{"compound": "Pt-Sn compound Pt8Sn", "space_group": "I4/mmm", "system": "(001) slab, 4.0 Å thick layer", "method": "GGA-PBEsol", "density of states within about 0.2 eV of the Fermi level [states/eV per atom]": 1.182}
{"compound": "titanium niobium germanide (TiNbGe)", "space_group": "P4/nmm", "method": "WC", "density of states within about 0.2 eV of the Fermi level [states/eV per atom]": 0.642}
{"compound": "Au-Bi compound AuBi", "system": "(110) film, around 10 Å in thickness", "method": "r²SCAN", "density of states within about 0.2 eV of the Fermi level [states/eV per atom]": 0.613}
{"compound": "Ta5Nb2", "space_group": "I4/mmm", "method": "GGA-PBEsol", "density of states within about 0.2 eV of the Fermi level [states/eV per atom]": 1.340, "shear modulus (Hill average) [GPa]": 55.82, "Young's modulus (Hill average) [GPa]": 153.3, "elastic constant C11 [GPa]": 282.9, "elastic constant C12 [GPa]": 160.6, "elastic constant C13 [GPa]": 160.1}
{"compound": "Nb-Ni compound Nb6Ni7", "space_group": "R-3m", "system": "(10-11) slab, 8.2 Å thick layer", "method": "HISS", "density of states within about 0.2 eV of the Fermi level [states/eV per atom]": 0.737}
{"compound": "TaPt2", "space_group": "Immm", "system": "(001) surface, 12.7 Å film", "method": "HSE", "density of states within about 0.2 eV of the Fermi level [states/eV per atom]": 0.685}
{"compound": "ScRhAu2", "space_group": "I4/mmm", "method": "mTASK", "density of states within about 0.2 eV of the Fermi level [states/eV per atom]": 0.281, "mean Fermi velocity [10⁵ m/s]": 4.873}
{"compound": "magnesium yttrium carbide (Mg2Y6C)", "space_group": "C2/m", "method": "r²SCAN", "density of states within about 0.2 eV of the Fermi level [states/eV per atom]": 0.672}
{"compound": "Ag-Ru compound AgRu", "space_group": "R-3m", "system": "(11-20) slab, 5.4 Å thick layer", "method": "r²SCAN", "density of states within about 0.2 eV of the Fermi level [states/eV per atom]": 1.352}
{"compound": "TaRhGe", "space_group": "Pnma", "system": "(010) surface, 5.7 Å film", "method": "r²SCAN", "density of states within about 0.2 eV of the Fermi level [states/eV per atom]": 0.648}
{"compound": "L10 VIr", "space_group": "P4/mmm", "system": "(101) slab, 17.4 Å thick layer", "method": "GGA-PBEsol", "density of states within about 0.2 eV of the Fermi level [states/eV per atom]": 0.696}
{"compound": "La-Ag-Al compound LaAg2Al2", "space_group": "I4/mmm", "system": "(100) slab, 6.7 Å thick layer", "method": "r²SCAN", "density of states within about 0.2 eV of the Fermi level [states/eV per atom]": 0.704}
{"compound": "Sr-Ca-Au compound Sr4Ca3Au2", "space_group": "C2/m", "system": "(010) slab, 6.2 Å thick layer", "method": "r²SCAN", "density of states within about 0.2 eV of the Fermi level [states/eV per atom]": 0.942}
{"compound": "Ca-Pt-Ga compound CaPtGa", "space_group": "P-6m2", "system": "(11-20) slab, 4.3 Å thick layer", "method": "HSE", "remark": "doubtful", "density of states within about 0.2 eV of the Fermi level [states/eV per atom]": 0.466}
{"compound": "LaRh2B2N", "space_group": "I4/mmm", "system": "(100) slab, 9.7 Å thick layer", "method": "r²SCAN", "density of states within about 0.2 eV of the Fermi level [states/eV per atom]": 0.259}
{"compound": "vanadium nickel germanide (VNiGe)", "space_group": "P21/m", "system": "(010) slab, 8.1 Å thick layer", "method": "LDA", "density of states within about 0.2 eV of the Fermi level [states/eV per atom]": 0.898}
{"compound": "Ba-In-Ga compound BaIn2Ga", "space_group": "Amm2", "system": "(010) slab, 10.1 Å thick layer", "method": "HSEsol", "remark": "doubtful", "density of states within about 0.2 eV of the Fermi level [states/eV per atom]": 0.359}
{"compound": "SrCa2Ir", "space_group": "Cmcm", "system": "(001) surface, 13.8 Å film", "method": "HSE", "density of states within about 0.2 eV of the Fermi level [states/eV per atom]": 0.395}
{"compound": "Ca-Mg-Ga compound CaMg5Ga2", "space_group": "Immm", "system": "(010) slab, 12.6 Å thick layer", "method": "BLYP", "remark": "doubtful", "density of states within about 0.2 eV of the Fermi level [states/eV per atom]": 0.411}
{"compound": "Sc-Rh-Ga compound Sc4RhGa3", "system": "(110) film, ≈9 Å thick, Ga → Sn substitution at the outermost Ga sites", "method": "r²SCAN", "density of states within about 0.2 eV of the Fermi level [states/eV per atom]": 0.785}
{"compound": "Ba-Au-Sn compound BaAu2Sn2", "space_group": "P4/nmm", "method": "LDA", "remark": "doubtful", "density of states within about 0.2 eV of the Fermi level [states/eV per atom]": 0.487}
{"compound": "Sr3Mg2Au3Sn", "space_group": "Amm2", "system": "(010) surface, 20.2 Å film", "method": "WC", "density of states within about 0.2 eV of the Fermi level [states/eV per atom]": 0.603}
{"compound": "HfZrCS", "space_group": "R3m", "system": "(11-20) surface, 10.1 Å film", "method": "mBEEF", "density of states within about 0.2 eV of the Fermi level [states/eV per atom]": 0.385}
{"compound": "Ir-Rh compound Ir7Rh3", "space_group": "C2/m", "system": "(110) slab, 11.0 Å thick layer", "method": "r²SCAN", "density of states within about 0.2 eV of the Fermi level [states/eV per atom]": 1.161}
{"compound": "Cr-Ir compound CrIr5", "space_group": "P4/mmm", "system": "(110) slab, 3.8 Å thick layer", "method": "r²SCAN", "remark": "doubtful: the cells may be in different spin or electronic states, so their differences needn't come from the stated change", "density of states within about 0.2 eV of the Fermi level [states/eV per atom]": 1.740}
{"compound": "LaN2", "space_group": "Fm-3m", "system": "(110) surface, 8.1 Å film", "method": "GGA-PBEsol", "density of states within about 0.2 eV of the Fermi level [states/eV per atom]": 0.652}
{"compound": "Sr-In-Al compound Sr3In4Al2", "space_group": "C2/m", "system": "(010) slab, 4.9 Å thick layer", "method": "GGA-PBEsol", "density of states within about 0.2 eV of the Fermi level [states/eV per atom]": 0.567}
{"compound": "La-Zn-Ga compound La3Zn2Ga", "space_group": "Cmmm", "system": "(100) slab, 7.8 Å thick layer", "method": "r²SCAN", "remark": "doubtful", "density of states within about 0.2 eV of the Fermi level [states/eV per atom]": 0.727}
{"compound": "BaAgZn2", "space_group": "R-3m", "method": "HSE", "density of states within about 0.2 eV of the Fermi level [states/eV per atom]": 0.519, "mean Fermi velocity [10⁵ m/s]": 6.226}
{"compound": "La-Au-Ga-Sn compound LaAu2GaSn", "space_group": "P4/nmm", "system": "(100) slab, 4.5 Å thick layer", "method": "GGA-PBEsol", "density of states within about 0.2 eV of the Fermi level [states/eV per atom]": 0.741}
{"compound": "Mg-Ag-Cu compound MgAgCu2", "system": "(100) film, approximately 10 Å in thickness, {110}-oriented in the parent tetragonal frame, indium in place of the outermost silver", "method": "r²SCAN", "density of states within about 0.2 eV of the Fermi level [states/eV per atom]": 0.297}
{"compound": "Ni-Au-Cu compound Ni2AuCu", "space_group": "P4mm", "system": "(110) slab, 3.8 Å thick layer", "method": "WC", "density of states within about 0.2 eV of the Fermi level [states/eV per atom]": 1.315, "spin polarisation near the Fermi level [%]": -65.88, "largest spin moment on one atom [μB]": 0.560}